a C dangling bond (backed by three C) with added H near the interface of SiO2 on diamond(111), 0.9 Å into the diamond from interface 2 | DFT-HSE06 (remark: one site in one model; a lower structure may be missing; not checked against measurements) | E_bind of H (isolated-atom reference, positive = stable against loss of the atom), same charge 0 with and without the atom 4.51 eV | binding energy (positive if bound) relative to a free H atom (Fermi level at the VBM of diamond) 4.51 eV | binding energy (positive if bound) relative to a free H atom (Fermi level at mid-gap of diamond) 4.51 eV | binding energy (positive if bound) relative to a free H atom (Fermi level at the CBM of diamond) 2.41 eV
aqueous cleavage of the Si-O bond of SiF3-OAl(OH)3⁻ (a cluster model of a silicate of Al) by acid hydrolysis with H3O⁺, 3 additional explicit H₂O, etchant at 1 mol L⁻¹, associative reaction path | ωB97M-V/SMD//B3LYP-D4 (remark: this method missed its lab check; includes the metal's uptake of water; the metal may hold too few waters; forms with a further bridge, which can be much lower, were left out) | reactant-complex free energy at 25 °C, referenced to the free reactants -14.7 kJ/mol | Gibbs energy of activation for TS1 measured from the separated reactants (Si-O formation and H transfer, 25 °C) 19.9 kJ/mol | Gibbs energy change from the separated reactants to the first intermediate (adduct) at 25 °C -8.9 kJ/mol | Gibbs free energy of the second transition state (H transfer) relative to the separated reactants at 25 °C 17.3 kJ/mol | G_rel of intermediate 2 (adduct, 25 °C, reference: reactants at infinite separation) 2.4 kJ/mol | free energy at 25 °C of the third activated complex (cleavage of the Si-O bond) with the separated reactants taken as zero 28.6 kJ/mol
gas-phase abstraction Ir(Me-amd)(CO)2 + H → Ir(CH3NC(CH3)NCH2)(CO)2 + H2, Me-amd: N,N'-dimethylacetamidinate | transition-state theory with Eckart tunneling on ωB97M-V//ωB97X-D3(BJ) (remark: not checked against measurements) | log10 of the per-collision reaction probability at 100 °C in the high-pressure limit -4.2 | log10 of the per-collision reaction probability at 200 °C in the high-pressure limit -3.8 | log10 of the per-collision reaction probability at 300 °C in the high-pressure limit -3.5 | log10 of the per-collision reaction probability at 400 °C in the high-pressure limit -3.3
amorphous phase of MgAl2O4, one H2O molecule, energetically preferred site in one glass model, centered 2.03 Å from the nearest atom of the unperturbed network, closest approach H–O at 1.47 Å | r²SCAN on r²SCAN+rVV10 geometries (remark: not checked against measurements; a learned potential made the glass; bonds of the glass change; for the intact gas, which may also react with the glass) | solution energy (relative to the free gas, negative if bound) -0.39 eV
antimonselite (antimony triselenide), point defect Ti_i | G0W0@r²SCAN + r²SCAN+rVV10 relaxation energies (remark: a lower state may be missing; less sure for a partly filled d or f shell; a charge may not be stable; not converged with the cell's size; not checked against measurements) | (4+/3+) defect level above the top of the valence band 0.88 eV | (-/2-) defect level above the top of the valence band 1.32 eV
P on Si's site with added H near the interface of nitrided SiO2 on the polar faces of 4H-SiC, 5.8 Å deep on the 4H-SiC side of interface 1, nitrided SiO2/Si-face 4H-SiC(0001) | DFT-HSE06 (remark: one site in one model; the passivant doesn't stay bonded at the defect; this method missed its lab check) | trap energy ET − EV for the +2/0 transition, with EV of 4H-SiC 1.36 eV
fluorine–oxygen-vacancy complex in the vicinity of the Ge(001)–Al2O3 interface, in amorphous Al2O3, 0.4 Å from interface 1, where the upper (001) face of Ge meets Al2O3 | DFT-HSE06 (remark: one site in one model; includes a wider rearrangement of the stack; its depth differs with its charge; not checked against measurements) | E_bind (isolated F atom reference, EF = E_CBM(Ge), > 0 if bound) 4.46 eV
monoclinic hafnia, (C_O + Sn_Hf) complex, O sublattice position coordinated by 3 Hf atoms, mean separation 2.08 Å, total spin magnetization 1 μB (charge state +1), 2 μB (charge state 0) | DFT-r2SCAN (remark: one charge is never the lowest (negative U); the spin is unsure; such energies were too low in their lab check) | vertical photoionization energy for electron emission from charge state 0 4.52 eV
MgZn3Se4 in P-43m, No. 215, point defect Ta_i, chemically ordered alloy, elemental reservoirs (Δμi = 0 for all species) | rev-vdW-DF2 with HSE06 band edges (remark: a lower state may be missing; not checked against measurements) | defect formation enthalpy with the Fermi energy at midgap 3.72 eV | q minimizing the formation energy E_f(q) at EF = Eg/2 above the VBM 2 e
adsorbate-free buckled-dimer Si(100)-p(2×2) surface, one impact of a neutral 25 eV Br atom, normal incidence, impact parameters 1.79 Å to top-layer Si and 0.84 Å to Si at depth 1.4 Å, slab at 0 K, depth measured from the topmost host atom, positive inward | r²SCAN molecular dynamics (remark: one trajectory, not a mean) | projectile depth d(t = 41.1 fs) -0.37 Å | projectile depth d(t = 50.6 fs) 0.24 Å | projectile depth d(t = 166.2 fs) 3.06 Å | projectile depth d(t = 361.2 fs) 2.18 Å | projectile depth d(t = 511.2 fs) -0.05 Å | projectile depth d(t = 694.2 fs) -2.73 Å
zinc-blende GaSb in F-43m, vacancy on Sb's site, charge +3, no free-carrier scattering, 1e20 defects/cm³ | PBEsol (partly with r²SCAN force constants) + T-matrix and Boltzmann transport (remark: the same calculation in r2SCAN missed its lab check on dopants that give free carriers; the defect's scattering is probably a little low; the host's gap nearly or wholly closes in this functional; a lower structure may have been missed; this charge state may not be the stable one) | lattice thermal conductivity reduction at 300 K 72 % | additional thermal resistivity at 300 K 87 m K/kW
rutile TiO2 in P42/mnm, vacancy of Ti, net spin 2 μB at charge 0 and 1 μB at charge -1 | DFT-r2SCAN (remark: one charge is never the lowest (negative U); depends on the cell's size; this method missed its lab check) | (0/-) defect level above the top of the valence band 0.65 eV | (0/-) defect level below the bottom of the conduction band 1.57 eV
amorphous SiO2 with 4.1 OH per nm², band of the antisymmetric Hf-O stretch of OH bonded to Hf (mixed with the motion of the slab's own bonds; one mode per cell) at the reacting site before the step O-H* + O-Hf(OH)3* → (O)2Hf(OH)2* + H2O (earlier: HfCl4 binds at O-H and loses Cl as HCl, then H2O replaces the grafted group's Cl with OH, releasing HCl (three times)), 1.5 nm² cell | r²SCAN+rVV10 (remark: not checked against measurements; one small patch, and a learned potential made the glass; less sure, as it couples to atoms that were held) | integrated IR absorption intensity per cell, polarised along the surface normal 32 km/mol
gaseous Rh(CO)(NH3), name: ammine(carbonyl)rhodium | G0W0@ωB97X-D3(BJ)//ωB97X-D3(BJ) (remark: not checked against measurements) | negative of the energy of occupied level 7 relative to vacuum, counted from the highest, degenerate levels grouped 12.9 eV | negative of the energy of occupied level 8 relative to vacuum, counted from the highest, degenerate levels grouped 14.8 eV | negative of the energy of occupied level 9 relative to vacuum, counted from the highest, degenerate levels grouped 15.1 eV | negative of the energy of occupied level 10 relative to vacuum, counted from the highest, degenerate levels grouped 17.9 eV | negative of the energy of occupied level 11 relative to vacuum, counted from the highest, degenerate levels grouped 18.3 eV | negative of the energy of occupied level 12 relative to vacuum, counted from the highest, degenerate levels grouped 29.4 eV
gas-phase dissociation Zr(vinyl)(NMe2)3 → Zr(vinyl)(NMe2)2 + NMe2 | PBE0-D3(BJ)//ωB97X-D3(BJ) (remark: not checked against measurements) | ΔE_diss(0 K) 3.64 eV
N2H4 on the methylcyclopentadienyl-modified Ru(0001) slab (initial MeCp surface density 1.9 per nm²), lateral cell area: 1.59 nm² | RPBE//rev-vdW-DF2 (remark: the same calculation in rev-vdW-DF2 missed its lab check on clean surfaces; the clean surface's cell may differ in width) | ΔE_ads relative to the clean surface (positive = weaker adsorption) 0.44 eV